{"formula": "SnSSe", "sg": "P3m1", "case": "phosphorus on the selenium site (P_Se) (site 2 of 3), substituted fraction x = 1/12", "xc": "PBEsol0", "calculated HOMO-LUMO gap [eV]": 0.418, "maximum site-projected spin moment [Bohr magnetons]": 0.217}
{"formula": "In4AlP5", "sg": "Cm", "case": "neutral P vacancy (site 1 of 5), 30-atom cell", "xc": "LDA", "calculated HOMO-LUMO gap [eV]": 0.000}
{"formula": "Ge5Si", "sg": "P3m1", "case": "gallium on the germanium site (Ga_Ge) (site 7 of 10), dopant: Ga, 2.5%", "xc": "GGA-PBEsol", "calculated HOMO-LUMO gap [eV]": 0.000}
{"formula": "tetragonal scheelite bismuth vanadium tetraoxide", "case": "chlorine on the oxygen site (Cl_O), dopant: Cl, 12.5%", "xc": "PBE0", "calculated HOMO-LUMO gap [eV]": 3.654, "total spin moment ms of the cell [Bohr magnetons]": 1}
{"formula": "ordered Ge0.75Si0.25", "sg": "P-6m2", "case": "neutral hydrogen interstitial (H_i), 32 atoms/cell", "xc": "r²SCAN", "calculated HOMO-LUMO gap [eV]": 0.000}
{"formula": "ordered Sn0.1Ge0.9", "sg": "Cm", "case": "neutral germanium vacancy (V_Ge) (site 7 of 9), 30 atoms/cell", "xc": "GGA-PBEsol", "calculated HOMO-LUMO gap [eV]": 0.000}
{"formula": "ordered Hf0.5Zr0.5SeTe", "sg": "P2/m", "xc": "optB88-vdW", "calculated HOMO-LUMO gap [eV]": 0.000}
{"formula": "ordered Mg2Sn0.5Si0.5O4", "sg": "F-43m", "case": "neutral tin-on-magnesium antisite defect (Sn_Mg), 28 atoms/cell", "xc": "PBE0@PBE", "calculated HOMO-LUMO gap [eV]": 2.405}
{"formula": "indium mononitride", "case": "silicon on the indium site (Si_In), substituted fraction x = 1/18", "xc": "LDA", "calculated HOMO-LUMO gap [eV]": 0.000}
{"formula": "ordered CuIn0.5Ga0.5O2", "sg": "Pmma", "case": "neutral indium vacancy (V_In), 32 atoms/cell", "xc": "HSE", "calculated HOMO-LUMO gap [eV]": 0.000, "total spin moment ms of the cell [Bohr magnetons]": 3, "maximum site-projected spin moment [Bohr magnetons]": 0.337}
{"formula": "InBPSb", "sg": "R3m", "case": "neutral indium vacancy (V_In), 28 atoms/cell", "xc": "r²SCAN", "calculated HOMO-LUMO gap [eV]": 0.000}
{"formula": "ordered InP0.6Sb0.4", "sg": "Cm", "case": "neutral phosphorus-on-indium antisite defect (P_In) (site 5 of 5), 30 atoms/cell", "xc": "revPBE+D3(BJ)", "calculated HOMO-LUMO gap [eV]": 0.000}
{"formula": "nickel hexathiohypodiphosphate", "sg": "C2/m", "case": "neutral phosphorus vacancy (V_P), 30 atoms/cell", "xc": "rev-vdW-DF2", "calculated HOMO-LUMO gap [eV]": 0.000}
{"formula": "MgCd3Zn2O6", "sg": "P3m1", "case": "neutral zinc-on-cadmium antisite defect (Zn_Cd) (site 3 of 3), 48 atoms/cell", "xc": "rev-vdW-DF2", "calculated HOMO-LUMO gap [eV]": 0.119}
{"formula": "BaPCl", "sg": "Cc", "case": "sulfur on the chlorine site (S_Cl), doped with 12.5% sulfur, biaxially strained by -3% in the ordered crystal's own (001) plane", "xc": "GGA-PBEsol", "calculated HOMO-LUMO gap [eV]": 0.129}
{"formula": "ordered Sc0.25Al0.75N", "sg": "Pm-3m", "case": "silicon on the nitrogen site (Si_N) (next to 6 Al), substituted fraction x = 1/16", "xc": "HSE", "calculated HOMO-LUMO gap [eV]": 1.015, "total spin moment ms of the cell [Bohr magnetons]": 1, "maximum site-projected spin moment [Bohr magnetons]": 0.174}